Calculated properties

[DFT-r2SCAN] zinc-blende AlP, V_P×, 54-atom cell, Al-rich: formation energy = 3.31 eV
[MACE-MPA-0 (machine-learned potential)] TaWS₃Se (#156), V_Se×, 24-atom cell, from the pure elements (remark: doubtful: it includes the strain energy of another functional's geometry): formation energy = 2.35 eV
[PBE+D3(BJ)] TiSSe (P3m1), neutral Se vacancy, 27-atom cell, from the pure elements: formation energy = 2.14 eV
[DFT (LDA)] InAlPAs (#25), Alᵢ×, 32-atom cell, from the pure elements: formation energy = 3.21 eV
[DFT-PBEsol] MgZnGe₂O₆ (#146), V_Mg×, 40-atom cell, from the pure elements: formation energy = 9.06 eV
[DFT-PBEsol] In₂PAs (#122), In_As×, 32-atom cell, from the pure elements: formation energy = 2.00 eV
[DFT-r2SCAN] W₂MoC₃ (tungsten molybdenum carbide) (#187), W_Mo×, 24-atom cell, from the pure elements: formation energy = -0.02 eV
[PET-OMat-S (machine-learned potential)] Nb₂CN (#44), N_C×, 32-atom cell, from the pure elements: formation energy = -2.05 eV
[DFT (LDA)] SnGeSSe (#160), V_S×, 28-atom cell, from the pure elements (remark: doubtful: it includes the strain energy of another functional's geometry): formation energy = 2.45 eV
[DFT-r2SCAN] monoclinic HfO₂, V_Hf×, 24-atom cell, Hf-rich (remark: doubtful: it includes the strain energy of another functional's geometry): formation energy = 17.35 eV
[DFT-PBEsol] SnSi₂Ge₃ (#156), Snᵢ×, 24-atom cell, from the pure elements: formation energy = 2.63 eV
[DFT-PBE] Ti₂CSn MAX phase (#194), Tiᵢ×, 32-atom cell, from the pure elements: formation energy = 5.74 eV
[DFT-r2SCAN] Mg₂AsI (#156), V_I×, under -0.75% of biaxial strain in the (0001) plane (on the ordered crystal's own axes), 36-atom cell, from the pure elements (remark: doubtful: it includes the strain energy of another functional's geometry): formation energy = 3.66 eV
[SevenNet-0 (machine-learned potential)] GaVC₂ (gallium vanadium carbide) (#160), Va_C× (next to 1 Ga and 3 V), 28-atom cell, from the pure elements: formation energy = 0.43 eV
[DFT-PBEsol] Mn-Pt-Ni compound Mn₂Pt₃Ni₃ (#99), Ni_Pt× (next to 4 Mn, 4 Ni and 4 Pt), 32-atom cell, from the pure elements: formation energy = 0.45 eV
[PET-OMat-S (machine-learned potential)] SnSi5C6 (P3m1), neutral Si-on-C antisite (site 5 of 6), 36-atom cell, from the pure elements: formation energy = 2.18 eV
[PW91] Si₅P₆O₂₅ (#148), V_Si× (site 3 of 3), 36-atom cell, from the pure elements (remark: doubtful: it includes the strain energy of another functional's geometry): formation energy = 14.77 eV
[DFT-r2SCAN] Nb2OC (Imm2), neutral Nb vacancy (next to 4 C and 2 O), 36-atom cell, from the pure elements: formation energy = 4.04 eV
[DFT-PBE] Li₁₆TaNbP₈O (#146), Cuᵢ×, 27-atom cell, from the pure elements (remark: doubtful: it includes the strain energy of another functional's geometry): formation energy = 1.11 eV
[PET-OMat-S+D3(BJ) (machine-learned potential)] LiBeP (lithium beryllium phosphide) (#129), Beᵢ×, 48-atom cell, from the pure elements: formation energy = 2.33 eV
[DFT-PBEsol] Ge₃Si₇ (#1), V_Si× (site 2 of 7), 30-atom cell, Ge-rich (remark: doubtful: it includes the strain energy of another functional's geometry): formation energy = 3.36 eV
[DFT-PBEsol] Co-Al compound Co₂Al (#164), V_Co× (next to 8 Co), 36-atom cell, Al-rich: formation energy = 1.34 eV
[PET-MAD-S 1.6 (machine-learned potential)] Ge₃Si₅ (#38), V_Si× (next to 4 Ge), 32-atom cell, Ge-rich: formation energy = 3.01 eV
[DFT-PBEsol] Ir-Cu compound IrCu (#123), V_Ir×, 32-atom cell, Cu-rich: formation energy = 1.17 eV